{"compound": "SrLaReN4", "space_group": "P2_1/m, no. 11", "method": "hybrid DFT (HSE06)", "computed Eg (direct) [eV]": 3.32, "bandgap calculated with spin–orbit coupling (SOC) [eV]": 3.30, "computed lowest direct bandgap including spin-orbit interaction [eV]": 3.32}
{"compound": "C3H7N3O4S", "space_group": "P2_1/c, no. 14", "method": "r2SCAN+rVV10", "formation enthalpy [eV/atom]": -0.49}
{"compound": "LiAgI2", "space_group": "P3m1, no. 156", "method": "hybrid DFT (HSE06)", "computed bandgap energy [eV]": 3.35}
{"compound": "Ni4ZnSb", "space_group": "C2/m", "method": "DFT (r2SCAN)", "Zn-site Vzz [×10²¹ V/m²]": 3.87, "electric field gradient asymmetry η at the zinc nucleus": 0.71, "Zn quadrupolar coupling constant CQ (absolute value) [MHz]": 11.4, "maximum zinc nuclear quadrupole resonance (NQR) frequency [MHz]": 3.17, "Sb-site Vzz [×10²¹ V/m²]": 8.12, "electric field gradient asymmetry η at the antimony nucleus": 0.01}
{"compound": "Sr2Ir2Al3", "space_group": "C2/m", "method": "DFT (r2SCAN)", "CIE 1976 lightness": 75, "a* value": -3, "color parameter b*": 8, "C*": 8}
{"compound": "AgAu2Bi", "space_group": "P4/mmm, no. 123", "method": "DFT (r2SCAN)", "6p-projected electron count per Bi site in the occupied bands": 3.4, "mean energy of the filled bismuth 6p states measured from the Fermi level [eV]": -3.87}
{"compound": "EuCoGe3", "space_group": "I4mm", "system": "151Eu Mössbauer spectrum", "method": "DFT (r2SCAN)", "δIS (Eu, rel. to EuF3) [mm/s]": -8.7, "quadrupole coupling eQV_zz at the Eu site [mm/s]": 2.52, "Eu-site Vzz [×10²¹ V/m²]": 2.01, "electric field gradient asymmetry η at the europium nucleus": 0.09}
{"compound": "C15H20O3", "space_group": "P-1, no. 2", "method": "hybrid DFT (HSE06)", "computed bandgap energy [eV]": 5.25}
{"compound": "CuCo2Fe3(PO4)6", "space_group": "P1, no. 1", "method": "r2SCAN+U", "magnetic polarization J [T]": 0.14, "spin polarisation at the Fermi level [%]": 100}
{"compound": "LiBa2Fe2N3", "space_group": "C2/c, no. 15", "method": "DFT (r2SCAN)", "44 component of the elastic stiffness tensor in Voigt notation [GPa]": 30.9, "55 component of the elastic stiffness tensor in Voigt notation [GPa]": 40.1, "66 component of the elastic stiffness tensor in Voigt notation [GPa]": 39.6, "15 component of the elastic stiffness tensor in Voigt notation [GPa]": -8.0, "25 component of the elastic stiffness tensor in Voigt notation [GPa]": 7.2, "35 component of the elastic stiffness tensor in Voigt notation [GPa]": 3.1}
{"compound": "Y2Co3NiAs4", "space_group": "P-4m2, no. 115", "method": "r2SCAN+SOC", "Ni orbital magnetic moment (spin quantization axis along c) [Bohr magnetons]": 0.024, "orbital moment μL of Ni for spins parallel to the a axis [Bohr magnetons]": 0.006}
{"compound": "BaPt6B2", "space_group": "P6/mmm, no. 191", "method": "DFT (r2SCAN)", "Ba 5d partial density of states at the Fermi level per eV per Ba atom": 0.081, "Pt 5d partial density of states at the Fermi level per eV per Pt atom": 0.27, "B 2p partial density of states at the Fermi level per eV per B atom": 0.16}